First-principles data

In3MoO7 (P21) by r2SCAN+U -> bulk modulus B$_0$ 160 GPa
Nb$_3$Al$_2$C (P4$_1$32, #213) by r2SCAN -> bulk modulus B$_0$ 199 GPa